Computed values

[r2SCAN+rVV10] W (110), bare, reaction C9H13O3Si* + H2O → SiPh(OMe)3 + OH* at a full inhibitor layer of trimethoxy(phenyl)silane (bound by SiPh(OMe)3 → SiC9H13O3* + ½ H2; 1.3 per nm²), cell footprint 1.48 nm² (remark: this method missed its lab check on layers' densities and losses; a higher saddle may lie on the way; crowded by its periodic images; includes a rearrangement of the surface; some of the layer's molecules broke further as it was packed): activation barrier (from the adsorbed state) = 0.87 eV
[transition-state theory on optB88-vdW//r2SCAN+rVV10] hydroxylated hexagonal La2O3(0001) slab with a surface OH concentration of 10.0 nm⁻², reaction [C4H9S]* + MoO2Cl2 → Cl* + [C4H9S]MoO2Cl at a full inhibitor layer of butanethiol (bound by BuSH + OH* → C4H9S* + H2O; 5.8 per nm²), cell footprint 1.20 nm², gas pressure set to 10 Pa (remark: not checked against measurements; from a constrained structure, not a true saddle; in the adsorbed product the ligand only bridges to the surface; other bonds change too; the constraint may raise the top; the slab has a lower form; the surface has many forms, and lower ones may exist; with estimated vibrations): log10 of the reverse rate constant in s⁻¹ (400 °C) = 9.9